Relaxed structures from a DFT study of an N vacancy near the interface of Si3N4 on GaN(1-100)

They can include metastable forms and reference structures, such as a clean host or a free molecule. Learned potentials proposed many of the starting structures, and made any amorphous part.

A periodic cell (Ga80H18N149Si50, charge +1), relaxed in r2SCAN:
297
Lattice="12.7344 0 0 0 10.3688 0 -0.7444 -0.0573 24.4299" pbc="T T T"
Ga 4.67 2.444 0.439
Ga 10.932 2.443 0.538
Ga 7.775 2.599 0.456
N 4.541 4.497 0.506
Ga 1.452 2.53 0.642
N 1.403 9.613 0.577
N 1.285 4.574 0.676
N 7.679 4.614 0.699
N 10.821 9.694 0.704
N 10.82 4.457 0.757
N 4.715 9.706 0.83
Ga 1.262 7.696 0.9
Ga 10.821 7.728 0.942
Ga 4.536 7.765 0.916
Ga 7.701 7.724 0.969
N 7.752 9.662 0.98
N 9.325 1.954 1.542
Ga 12.527 10.335 1.515
N 3.081 1.939 1.581
N 12.538 1.92 1.55
N 6.235 2 1.566
Ga 2.937 5.141 1.57
Ga 3.01 10.347 1.617
Ga 9.337 0.017 1.749
Ga 6.088 5.138 1.684
Ga 9.267 5.139 1.747
Ga 12.44 5.143 1.692
N 2.899 7.094 1.738
Ga 6.198 0.062 1.788
N 6.082 7.074 1.827
N 12.408 7.103 1.842
N 9.266 7.078 1.883
Ga 12.515 2.542 3.434
Ga 3.011 2.563 3.436
Ga 9.329 2.559 3.449
N 2.96 4.517 3.431
N 12.518 9.719 3.416
Ga 6.169 2.576 3.451
N 6.116 4.515 3.505
N 12.485 4.493 3.51
N 2.964 9.703 3.454
N 9.295 4.497 3.552
Ga 2.926 7.739 3.56
Ga 6.114 7.755 3.617
Ga 12.47 7.761 3.618
N 6.152 9.718 3.578
N 9.342 9.715 3.559
Ga 9.299 7.753 3.654
N 1.393 1.933 4.364
N 4.579 1.933 4.403
N 7.748 1.934 4.409
N 10.929 1.926 4.389
Ga 1.364 5.141 4.402
Ga 4.523 5.157 4.427
Ga 1.368 10.348 4.375
Ga 10.954 10.346 4.423
Ga 4.537 10.351 4.435
Ga 10.903 5.142 4.462
Ga 7.705 5.155 4.464
N 1.345 7.099 4.477
N 4.509 7.11 4.489
N 7.697 7.106 4.528
N 10.894 7.098 4.532
Ga 7.747 10.355 4.472
Ga 1.382 2.557 6.232
N 1.371 9.7 6.223
Ga 4.565 2.57 6.257
Ga 7.742 2.565 6.27
Ga 10.93 2.552 6.257
N 1.376 4.51 6.252
N 4.545 4.521 6.268
N 7.716 4.513 6.294
N 10.907 4.501 6.296
Ga 1.357 7.74 6.3
Ga 7.712 7.747 6.344
Ga 10.901 7.737 6.345
Ga 4.531 7.752 6.316
N 4.535 9.708 6.264
N 7.741 9.702 6.286
N 10.947 9.695 6.262
Ga 6.137 -0.016 7.166
N -0.201 1.914 7.186
N 2.968 1.931 7.185
N 6.148 1.939 7.21
N 9.34 1.92 7.193
Ga -0.218 5.131 7.194
Ga 9.309 5.138 7.226
Ga 2.958 5.152 7.203
Ga 6.129 5.158 7.221
N 2.942 7.105 7.224
N 6.115 7.112 7.246
N 9.3 7.091 7.248
N 12.506 7.087 7.221
Ga -0.198 10.329 7.185
Ga 2.943 10.345 7.177
Ga 9.347 10.334 7.17
Ga -0.192 2.529 9.046
Ga 9.345 2.547 9.048
Ga 2.979 2.577 9.033
N -0.209 4.479 9.033
Ga -0.244 7.719 9.044
Ga 2.945 7.752 9.045
N -0.182 9.675 9.024
N 2.955 9.707 9.014
N 6.14 9.721 8.98
N 9.34 9.675 8.982
Ga 6.158 2.587 9.065
N 2.981 4.526 9.053
N 6.139 4.531 9.063
N 9.295 4.495 9.069
Ga 9.285 7.72 9.079
Ga 6.126 7.766 9.074
Ga 4.559 0.026 9.881
Ga 7.751 -0.022 9.867
N 10.893 7.038 9.946
Ga 10.933 10.283 9.902
N 1.417 1.902 9.998
N 7.759 1.941 9.997
N 10.95 1.87 9.972
N 4.55 1.986 10.016
Ga 1.376 5.125 9.962
Ga 10.916 5.086 9.952
Ga 4.57 5.169 10.014
Ga 7.708 5.151 10.037
N 1.348 7.085 9.956
N 4.526 7.121 9.986
N 7.688 7.102 10.038
Ga 1.393 10.316 9.995
N 7.75 9.683 11.637
N 10.946 9.575 11.681
N 4.604 9.771 11.663
Ga 10.986 2.448 11.827
Ga 1.46 2.519 11.838
N 10.918 4.392 11.765
N 1.409 4.465 11.79
Ga 10.842 7.634 11.767
Ga 1.293 7.725 11.758
Ga 4.479 7.812 11.778
Ga 7.802 2.59 11.854
Ga 4.566 2.67 11.873
N 7.661 4.545 11.904
N 4.603 4.62 11.892
Ga 7.651 7.76 11.889
N 1.43 9.681 11.865
Ga 6.225 0.05 12.546
Ga 9.359 10.139 12.607
N 6.176 1.97 12.652
Ga -0.224 4.951 12.729
N -0.295 6.96 12.673
N 2.849 7.11 12.738
Ga -0.238 10.232 12.744
N 9.392 1.725 12.787
N -0.082 1.832 12.769
Ga 9.338 4.955 12.778
Ga 2.937 5.165 12.776
N 9.273 6.936 12.765
Ga 3.128 10.329 12.777
N 5.993 7.376 12.939
N 3.035 1.921 12.994
Ga 6.127 5.298 13.026
H 6.17 2.149 13.658
H 11.947 9.855 14.123
N 3.823 9.188 14.209
N 8.957 9.197 14.196
Si -0.304 7.434 14.341
Si 2.647 7.991 14.259
Si 5.453 8.557 14.348
N 9.325 3.874 14.36
N -0.216 4.012 14.376
N 3.149 4.335 14.433
Si 9.28 7.543 14.437
N 6.365 9.977 14.382
Si 9.601 2.182 14.502
Si -0.073 2.341 14.483
Si 2.923 2.64 14.661
N 1.045 8.474 14.687
N 6.025 5.003 14.98
N 10.87 7.521 14.988
N 11.184 1.765 15.14
Si 7.882 10.043 15.18
N 1.451 2.028 15.456
Si 4.487 4.418 15.502
N 0.266 6.302 15.482
N 8.436 6.314 15.489
H 11.179 0.841 15.559
N 8.603 1.224 15.628
N 2.852 7.135 15.712
N 5.575 7.571 15.749
N 4.312 2.652 15.788
Si 9.199 4.674 15.841
Si -0.331 4.804 15.863
Si 6.78 6.306 16.022
H 10.909 7.266 15.968
Si 1.258 7.454 16.159
H 7.359 3.485 16.427
N 10.795 4.822 16.506
N 7.707 9.047 16.546
Si 4.199 7.065 16.651
H 6.741 8.774 16.69
N 8.274 3.552 16.873
N 4.274 5.351 16.982
H 1.624 4.801 17.102
Si 1.625 1.751 17.23
N 0.686 4.428 17.221
N 2.265 0.063 17.283
Si 8.703 1.884 17.291
Si 4.474 2.3 17.448
H 9.955 9.723 17.551
N 0.821 7.953 17.692
Si 3.771 9.801 17.735
N 4.941 0.629 17.893
N 6.615 6.281 17.887
Si 8.578 9.447 17.936
N 3.862 8.121 18.034
N 12.099 9.921 18.004
Si 10.836 5.332 18.107
N 2.911 2.52 18.152
N 5.652 3.32 18.243
Si 5.39 5.113 18.248
Si 1.1 9.605 18.211
N 7.826 0.659 18.32
N 10.146 2.117 18.281
N 10.845 7.025 18.255
N 0.275 1.976 18.356
Si 12.025 8.176 18.484
Si 11.512 1.021 18.749
Si 0.376 3.708 18.745
H 2.379 6.219 18.787
Si 6.306 0.298 19.028
N 9.32 5.112 18.974
N 8.46 8.081 18.972
N 11.585 4.248 19.236
Si 6.857 7.529 19.276
Si 9.982 3.516 19.423
Si 9.518 6.823 19.394
Si 3.421 7.028 19.402
N 6.031 9.033 19.374
N 4.766 5.893 19.692
Si 5.816 2.808 19.913
Si 2.793 2.91 19.866
N 1.599 4.188 19.897
H 7.547 4.361 19.888
N -0.306 8.253 20.134
H 5.359 8.991 20.138
N 10.992 0.427 20.378
Si 1.333 8.931 20.412
N 6.005 1.196 20.474
N 4.335 3.307 20.514
N 6.982 3.866 20.584
N 2.763 7.934 20.724
N 9.461 2.839 20.941
N 2.155 1.784 20.978
H 12.046 3.406 21.001
N 9.925 6.872 21.022
N 6.853 7.247 21
Si 4.782 4.848 21.111
H 10.645 6.173 21.233
Si 11.792 9.466 21.185
H 7.034 6.295 21.283
Si 1.742 5.01 21.444
H 2.889 1.291 21.482
N -0.621 2.513 21.471
Si 10.62 1.702 21.559
N 0.639 9.796 21.745
N 3.342 5.283 21.842
Si 8.031 3.246 21.882
Si 0.961 2.325 22.111
Si 5.875 1.025 22.291
N 1.142 6.418 22.318
Si 9.746 7.82 22.404
Si 6.913 8.282 22.448
H 11.538 3.891 22.501
Si 2.591 7.506 22.455
N 1.205 3.932 22.622
N 8.489 9.044 22.646
N 10.954 9.038 22.577
N 5.715 9.604 22.645
N 5.564 4.879 22.681
N 7.109 2.113 22.892
N 8.436 4.612 22.863
N 11.435 4.843 22.855
N 2.658 9.221 23.058
N 10.141 1.323 23.198
N 4.406 1.28 23.272
Si 1.179 10.091 23.332
Si 0.319 5.213 23.411
Si 4.053 5.338 23.417
Si 9.811 10.025 23.404
N 1.007 1.4 23.526
Si 6.98 5.346 23.529
Si 4.156 9.943 23.51
Si 9.938 5.156 23.592
N 3.716 6.974 23.644
N 6.876 7.044 23.648
N 9.868 6.815 23.747
H 0.002 6.783 24.087
H 6.965 9.869 24.426

A periodic cell (Ga80H18N149Si50, charge +3), relaxed in r2SCAN:
297
Lattice="12.7344 0 0 0 10.3688 0 -0.7444 -0.0573 24.4299" pbc="T T T"
Ga 7.805 2.591 0.438
Ga 4.718 2.448 0.477
Ga 10.954 2.434 0.501
N 4.539 4.492 0.522
N 1.508 9.559 0.536
N 10.864 9.692 0.626
Ga 1.462 2.4 0.712
N 7.685 4.609 0.677
N 1.277 4.394 0.803
N 10.816 4.463 0.75
N 4.746 9.684 0.808
Ga 1.361 7.65 0.884
Ga 10.851 7.726 0.882
Ga 7.735 7.722 0.962
Ga 4.579 7.756 0.958
N 7.779 9.658 0.972
N 9.356 1.944 1.515
Ga 12.542 10.288 1.497
N 3.123 1.899 1.601
N 12.53 1.859 1.556
N 6.273 1.998 1.594
Ga 2.956 5.083 1.625
Ga 3.07 10.322 1.647
Ga 9.378 0.006 1.719
Ga 6.124 5.13 1.707
Ga 9.27 5.131 1.747
Ga 12.412 5.092 1.739
N 12.483 7.067 1.737
Ga 6.237 0.059 1.803
N 2.946 7.04 1.754
N 6.124 7.064 1.834
N 9.315 7.074 1.851
Ga 9.343 2.541 3.443
Ga 12.52 2.507 3.446
N 12.54 9.678 3.384
Ga 3.03 2.531 3.467
Ga 6.191 2.563 3.477
N 2.976 4.484 3.464
N 6.128 4.503 3.516
N 9.3 4.483 3.546
N 12.484 4.465 3.535
N 2.99 9.669 3.46
N 9.363 9.703 3.532
Ga 2.95 7.709 3.587
Ga 6.14 7.741 3.634
Ga 9.323 7.742 3.636
Ga 12.504 7.724 3.571
N 6.166 9.702 3.576
N 1.401 1.904 4.366
N 4.598 1.914 4.421
N 7.77 1.92 4.415
N 10.937 1.903 4.389
Ga 1.371 5.114 4.425
Ga 1.382 10.319 4.374
Ga 10.97 10.323 4.411
Ga 4.541 5.139 4.455
Ga 7.719 5.144 4.48
Ga 10.9 5.124 4.476
N 1.357 7.072 4.469
N 4.534 7.092 4.503
N 7.727 7.095 4.527
N 10.927 7.082 4.497
Ga 4.559 10.333 4.454
Ga 7.767 10.342 4.47
Ga 1.384 2.54 6.244
N 1.374 9.684 6.219
N 10.95 9.683 6.248
Ga 10.93 2.539 6.261
Ga 4.569 2.557 6.278
Ga 7.746 2.555 6.281
N 1.377 4.493 6.265
N 4.547 4.508 6.288
N 7.715 4.504 6.305
N 10.905 4.49 6.303
Ga 1.358 7.725 6.303
Ga 4.537 7.739 6.336
Ga 10.913 7.725 6.329
N 4.537 9.693 6.275
N 7.737 9.692 6.282
Ga 7.718 7.739 6.353
N -0.201 1.904 7.189
N 2.968 1.919 7.198
N 6.152 1.929 7.223
N 9.343 1.912 7.198
Ga -0.22 5.124 7.202
Ga 2.958 5.14 7.219
Ga 9.308 5.134 7.235
Ga 6.129 5.15 7.242
N 2.94 7.095 7.234
N 9.313 7.087 7.244
N 12.508 7.08 7.224
Ga -0.197 10.319 7.18
Ga 2.945 10.333 7.185
Ga 6.135 10.343 7.181
Ga 9.344 10.327 7.158
N 6.121 7.105 7.267
Ga -0.198 2.534 9.046
Ga 2.972 2.572 9.046
Ga 9.334 2.553 9.049
N -0.215 4.483 9.041
N -0.193 9.678 9.022
N 2.944 9.703 9.025
N 6.113 9.718 9.001
N 9.317 9.676 8.968
Ga 6.146 2.584 9.078
N 2.971 4.521 9.069
N 6.124 4.53 9.086
N 9.286 4.5 9.078
Ga -0.253 7.72 9.05
Ga 2.929 7.748 9.059
Ga 9.28 7.722 9.081
Ga 6.11 7.764 9.102
Ga 4.535 0.017 9.917
Ga 7.732 -0.019 9.863
Ga 10.908 10.305 9.864
N 1.404 1.909 10.013
N 7.75 1.944 9.999
N 10.942 1.888 9.972
N 4.538 1.981 10.037
Ga 1.368 5.125 9.974
Ga 10.908 5.097 9.953
Ga 4.552 5.17 10.038
Ga 7.698 5.158 10.043
N 10.887 7.047 9.961
N 1.335 7.085 9.981
N 4.497 7.123 10.026
Ga 1.384 10.323 9.992
N 7.684 7.107 10.054
N 10.886 9.609 11.634
N 7.709 9.689 11.634
N 4.555 9.763 11.717
Ga 10.973 2.471 11.824
Ga 7.779 2.605 11.849
N 10.922 4.425 11.777
N 1.388 4.484 11.816
Ga 1.272 7.741 11.775
Ga 10.827 7.669 11.776
Ga 4.421 7.808 11.823
Ga 1.438 2.524 11.853
Ga 4.543 2.677 11.886
N 4.562 4.636 11.926
N 7.649 4.56 11.914
Ga 7.634 7.768 11.906
N 1.417 9.687 11.868
Ga 6.194 0.059 12.552
Ga -0.285 10.204 12.646
Ga 9.314 10.166 12.577
N 6.158 1.98 12.658
Ga -0.232 5.049 12.724
N 9.372 1.747 12.77
N -0.1 1.773 12.779
Ga 9.328 4.979 12.779
Ga 2.899 5.196 12.831
N 9.278 6.959 12.805
N -0.316 7.096 12.758
Ga 3.088 10.308 12.835
N 2.745 7.154 12.874
N 5.958 7.38 12.947
N 3.016 1.91 13.01
Ga 6.11 5.302 13.028
H 6.161 2.16 13.664
H 11.834 9.469 13.909
N 8.942 9.233 14.178
N -0.242 3.959 14.31
N 3.769 9.168 14.342
N 9.332 3.878 14.358
Si -0.349 7.72 14.426
Si 2.535 8.024 14.443
Si 5.426 8.549 14.352
N 6.33 9.974 14.384
Si 9.578 2.18 14.48
Si -0.089 2.294 14.476
N 3.127 4.319 14.47
Si 9.283 7.591 14.474
Si 2.927 2.618 14.66
N 1.003 8.824 14.939
N 6.036 4.978 14.981
N 11.164 1.702 15.101
N 10.84 7.647 15.142
Si 7.853 10.059 15.166
N 0.259 6.345 15.261
N 1.441 2.038 15.471
Si 4.503 4.386 15.502
N 8.432 6.324 15.488
H 11.12 0.8 15.563
N 8.564 1.248 15.609
Si -0.433 4.878 15.662
N 2.763 6.953 15.747
N 5.572 7.541 15.722
N 4.314 2.627 15.794
Si 9.165 4.691 15.82
Si 6.781 6.294 16.017
H 10.87 7.222 16.059
H 7.331 3.534 16.432
N 10.796 4.896 16.446
Si 1.315 6.524 16.541
N 7.702 9.061 16.537
Si 4.201 7.027 16.591
Si 0.866 9.329 16.641
H 1.659 4.259 16.666
H 6.74 8.777 16.689
N 8.251 3.586 16.872
N 4.288 5.329 16.977
N 0.864 4.771 17.075
N 2.186 -0.03 17.193
Si 1.662 1.668 17.236
Si 8.667 1.91 17.262
Si 4.46 2.288 17.46
N 0.806 7.825 17.507
H 9.938 9.785 17.582
N 12.151 9.941 17.579
Si 3.705 9.786 17.688
N 4.876 0.612 17.907
N 6.631 6.279 17.881
N 3.906 8.123 17.924
Si 8.556 9.492 17.93
Si 10.844 5.435 18.043
N 0.268 2.136 18.154
N 10.167 2.16 18.167
N 2.891 2.486 18.156
Si 5.406 5.111 18.241
N 10.907 7.12 18.229
N 7.79 0.698 18.309
N 5.62 3.315 18.271
Si 12.127 8.302 18.333
Si 11.595 1.082 18.499
Si 0.461 3.83 18.638
H 2.389 6.296 18.749
N 9.364 5.175 18.904
Si 6.265 0.317 19.026
N 8.467 8.12 18.965
N 11.655 4.333 19.099
Si 10.029 3.565 19.311
Si 9.562 6.892 19.346
Si 3.486 7.114 19.292
Si 6.869 7.546 19.272
N 6.035 9.043 19.382
N 4.763 5.938 19.653
N 1.63 4.267 19.833
H 7.523 4.359 19.835
Si 2.752 2.845 19.925
Si 5.766 2.846 19.952
N -0.26 8.452 19.954
H 5.316 8.994 20.103
N 11.175 0.569 20.199
N 5.974 1.23 20.473
N 4.288 3.392 20.56
N 6.982 3.895 20.569
N 2.933 8.098 20.582
N 9.515 2.902 20.847
H -0.535 3.271 20.772
N 2.085 1.741 20.928
Si 1.126 8.216 20.889
N 9.951 6.868 20.975
N 6.861 7.243 20.996
Si 4.767 4.936 21.089
Si 11.875 9.625 21.069
H 10.611 6.12 21.189
Si 1.692 5.137 21.33
H 7.183 6.32 21.261
Si 10.683 1.779 21.476
N -0.578 2.62 21.549
Si 8.08 3.286 21.827
N 3.322 5.525 21.819
N 1.191 6.752 21.782
N 0.664 9.577 21.846
H 2.861 9.865 21.919
Si 1.065 2.348 22.072
Si 2.924 7.305 22.207
Si 5.947 1.073 22.276
H 11.586 3.87 22.34
Si 9.793 7.851 22.332
Si 6.951 8.29 22.437
N 10.925 9.137 22.377
N 1.307 4.076 22.604
N 8.511 9.037 22.634
N 5.797 9.642 22.644
N 5.529 4.904 22.674
N 8.45 4.651 22.829
N 7.19 2.148 22.851
N 11.45 4.749 22.907
N 2.85 9.433 22.853
N 10.177 1.356 23.109
N 4.559 1.344 23.35
Si 1.226 10.12 23.337
Si 9.83 10.06 23.317
N 1 1.424 23.509
Si 4.058 5.339 23.466
Si 6.98 5.35 23.511
Si 0.244 4.914 23.618
Si 9.947 5.164 23.58
N 6.889 7.048 23.639
Si 4.321 10.032 23.553
N 9.97 6.838 23.672
N 3.701 6.996 23.681
H 0.468 6.457 23.937
H 6.989 9.862 24.417

A periodic cell (Ga80H18N149Si50, charge +4, net moment 1 μB), relaxed in r2SCAN:
297
Lattice="12.7344 0 0 0 10.3688 0 -0.7444 -0.0573 24.4299" pbc="T T T"
Ga 7.811 2.591 0.448
Ga 4.723 2.446 0.483
Ga 10.958 2.436 0.511
N 4.534 4.491 0.521
N 1.507 9.567 0.525
N 10.867 9.693 0.625
Ga 1.469 2.403 0.744
N 10.819 4.463 0.75
N 7.686 4.608 0.677
N 1.275 4.392 0.802
N 4.749 9.686 0.808
Ga 1.36 7.666 0.906
Ga 10.851 7.726 0.887
Ga 7.737 7.721 0.965
Ga 4.584 7.758 0.966
N 7.783 9.656 0.971
N 9.36 1.942 1.514
Ga 12.536 10.289 1.509
N 3.13 1.899 1.607
N 12.534 1.859 1.556
N 6.276 1.994 1.588
Ga 2.957 5.086 1.633
Ga 9.379 0.004 1.723
Ga 6.128 5.13 1.714
N 12.486 7.069 1.738
Ga 3.077 10.324 1.656
Ga 6.244 0.056 1.81
Ga 9.27 5.131 1.754
Ga 12.411 5.094 1.75
N 2.946 7.043 1.751
N 6.126 7.063 1.835
N 9.317 7.073 1.851
N 12.542 9.676 3.384
Ga 3.033 2.532 3.48
Ga 9.345 2.54 3.45
Ga 12.521 2.507 3.458
Ga 6.192 2.561 3.481
N 2.975 4.484 3.465
N 6.128 4.499 3.516
N 9.301 4.481 3.547
N 12.484 4.464 3.538
N 2.99 9.667 3.46
N 9.364 9.701 3.532
Ga 2.952 7.708 3.595
Ga 6.142 7.739 3.639
Ga 9.324 7.74 3.641
Ga 12.503 7.723 3.58
N 6.167 9.699 3.577
N 1.403 1.902 4.367
N 4.601 1.911 4.422
N 7.771 1.917 4.414
N 10.938 1.901 4.389
Ga 1.372 5.113 4.432
Ga 1.383 10.318 4.38
Ga 10.969 10.321 4.417
Ga 4.543 5.137 4.46
Ga 7.72 5.141 4.485
Ga 10.899 5.123 4.483
N 1.358 7.071 4.47
N 4.535 7.089 4.502
N 7.728 7.092 4.526
N 10.927 7.08 4.497
Ga 4.562 10.331 4.459
Ga 7.769 10.339 4.474
N 1.375 9.681 6.219
N 10.95 9.68 6.25
Ga 1.385 2.538 6.25
Ga 10.93 2.536 6.267
Ga 4.57 2.554 6.284
Ga 7.746 2.552 6.284
N 1.377 4.49 6.267
N 4.547 4.504 6.288
N 7.714 4.5 6.306
N 10.905 4.487 6.305
Ga 1.358 7.723 6.308
Ga 4.538 7.736 6.34
Ga 10.913 7.723 6.333
N 4.537 9.689 6.275
N 7.737 9.689 6.283
Ga 7.718 7.736 6.356
N -0.201 1.901 7.189
N 2.969 1.916 7.199
N 6.152 1.925 7.223
N 9.343 1.908 7.197
Ga -0.22 5.122 7.205
Ga 2.959 5.138 7.222
Ga 6.129 5.147 7.245
Ga 9.307 5.131 7.237
N 2.941 7.092 7.234
N 9.313 7.083 7.244
N 12.508 7.077 7.224
Ga -0.196 10.316 7.182
Ga 2.945 10.33 7.188
Ga 6.135 10.339 7.183
Ga 9.344 10.324 7.161
N 6.121 7.102 7.266
Ga -0.199 2.532 9.048
Ga 2.971 2.569 9.048
Ga 9.332 2.55 9.05
N -0.216 4.48 9.042
N -0.193 9.675 9.023
N 2.944 9.699 9.026
N 6.112 9.715 9.002
N 9.316 9.673 8.969
Ga 6.145 2.581 9.079
N 2.971 4.517 9.07
N 6.122 4.527 9.087
N 9.284 4.497 9.079
Ga -0.254 7.718 9.051
Ga 2.929 7.745 9.059
Ga 9.279 7.719 9.081
Ga 6.11 7.761 9.102
Ga 4.534 0.014 9.918
Ga 7.73 -0.021 9.863
Ga 10.907 10.302 9.863
N 1.403 1.906 10.014
N 7.749 1.941 10
N 10.941 1.885 9.971
N 4.537 1.977 10.038
Ga 1.367 5.122 9.973
Ga 10.906 5.094 9.951
Ga 4.551 5.167 10.038
Ga 7.697 5.155 10.042
N 10.886 7.044 9.96
N 1.335 7.082 9.98
N 4.497 7.12 10.026
Ga 1.384 10.321 9.99
N 7.683 7.104 10.054
N 10.884 9.608 11.635
N 7.706 9.687 11.635
N 4.553 9.76 11.721
Ga 1.435 2.522 11.85
Ga 10.969 2.47 11.82
Ga 7.776 2.603 11.847
N 10.918 4.424 11.777
N 1.387 4.481 11.817
Ga 1.271 7.738 11.772
Ga 10.824 7.667 11.773
Ga 4.421 7.805 11.82
Ga 4.543 2.675 11.884
N 4.56 4.634 11.929
N 7.647 4.559 11.915
Ga 7.632 7.766 11.903
N 1.417 9.684 11.868
Ga 6.193 0.058 12.552
Ga -0.286 10.201 12.636
Ga 9.311 10.166 12.574
N 6.156 1.978 12.659
Ga -0.234 5.05 12.716
N 9.369 1.746 12.77
N -0.102 1.768 12.779
Ga 9.325 4.979 12.776
Ga 2.897 5.194 12.828
N 9.275 6.959 12.806
N -0.318 7.094 12.754
Ga 3.087 10.306 12.834
N 2.745 7.153 12.875
N 3.013 1.908 13.012
Ga 6.109 5.3 13.023
N 5.956 7.378 12.95
H 6.161 2.16 13.665
H 11.838 9.442 13.899
N 8.944 9.238 14.18
N -0.248 3.96 14.307
N 9.328 3.878 14.359
Si -0.358 7.733 14.417
Si 2.535 8.023 14.438
Si 5.426 8.547 14.35
N 3.768 9.168 14.352
N 6.328 9.972 14.386
Si 9.574 2.181 14.477
Si -0.098 2.295 14.469
N 3.122 4.319 14.473
Si 9.281 7.595 14.472
Si 2.925 2.617 14.652
N 1.005 8.825 14.941
N 6.033 4.977 14.984
N 11.16 1.701 15.104
N 10.835 7.652 15.146
Si 7.851 10.059 15.164
N 0.247 6.351 15.256
H 11.115 0.785 15.536
N 1.436 2.042 15.474
Si 4.501 4.386 15.498
N 8.429 6.326 15.49
N 8.559 1.251 15.609
Si -0.447 4.885 15.65
N 2.759 6.947 15.743
N 5.571 7.541 15.726
N 4.315 2.625 15.79
Si 9.157 4.693 15.817
Si 6.779 6.294 16.012
H 10.87 7.204 16.05
H 7.329 3.531 16.421
N 10.789 4.897 16.446
Si 1.307 6.529 16.528
N 7.702 9.065 16.539
H 1.645 4.258 16.64
Si 4.198 7.022 16.585
Si 0.867 9.326 16.635
H 6.744 8.769 16.686
N 8.243 3.588 16.875
N 4.285 5.325 16.981
N 0.857 4.769 17.066
N 2.187 -0.028 17.196
Si 1.655 1.664 17.219
Si 8.663 1.912 17.255
Si 4.473 2.279 17.445
N 0.809 7.825 17.508
H 9.94 9.793 17.584
N 12.153 9.942 17.579
Si 3.71 9.778 17.667
N 4.875 0.609 17.903
N 6.631 6.282 17.887
N 3.904 8.117 17.922
Si 8.558 9.496 17.928
Si 10.835 5.441 18.038
N 2.892 2.49 18.142
N 0.282 2.125 18.184
N 10.166 2.163 18.166
Si 5.41 5.115 18.237
N 10.907 7.122 18.234
N 7.79 0.703 18.314
N 5.607 3.314 18.284
Si 12.129 8.302 18.329
Si 11.583 1.074 18.49
Si 0.441 3.837 18.612
H 2.377 6.304 18.781
N 9.359 5.178 18.907
Si 6.265 0.312 19.021
N 8.472 8.127 18.97
N 11.65 4.338 19.099
Si 10.022 3.569 19.305
Si 9.563 6.897 19.349
Si 3.49 7.117 19.295
Si 6.877 7.549 19.269
N 6.033 9.041 19.381
N 4.754 5.92 19.655
Si 2.778 2.946 19.839
N 1.612 4.275 19.826
H 7.506 4.363 19.843
Si 5.766 2.834 19.953
N -0.252 8.453 19.952
H 5.317 8.991 20.104
N 11.158 0.554 20.191
N 5.959 1.223 20.474
N 4.27 3.384 20.572
N 6.972 3.886 20.575
N 2.949 8.112 20.585
H -0.525 3.313 20.774
N 2.122 1.813 20.941
N 9.529 2.91 20.854
Si 1.142 8.239 20.876
N 9.954 6.865 20.977
N 6.859 7.24 20.994
Si 4.772 4.947 21.101
Si 11.871 9.618 21.064
H 10.609 6.113 21.186
Si 1.688 5.172 21.328
H 7.209 6.327 21.258
Si 10.685 1.764 21.459
N -0.532 2.578 21.475
Si 8.081 3.28 21.833
N 3.318 5.529 21.821
N 1.195 6.78 21.781
N 0.681 9.628 21.814
H 2.877 9.826 21.915
Si 1.04 2.413 22.141
Si 2.932 7.325 22.217
Si 5.95 1.064 22.278
H 11.545 3.894 22.322
Si 9.804 7.846 22.336
Si 6.961 8.288 22.436
N 10.948 9.124 22.387
N 1.294 4.102 22.597
N 8.525 9.036 22.629
N 5.802 9.64 22.648
N 5.525 4.901 22.679
N 8.446 4.649 22.827
N 7.192 2.141 22.852
N 11.44 4.74 22.896
N 2.851 9.419 22.857
N 10.206 1.351 23.097
N 4.535 1.344 23.324
Si 1.228 10.121 23.334
Si 9.846 10.056 23.318
N 1.041 1.44 23.515
Si 4.057 5.344 23.476
Si 6.979 5.35 23.516
Si 0.228 4.928 23.634
Si 9.936 5.161 23.584
N 6.895 7.047 23.638
Si 4.326 10.028 23.558
N 9.982 6.832 23.675
N 3.709 7.001 23.684
H 0.445 6.45 23.925
H 6.995 9.863 24.417
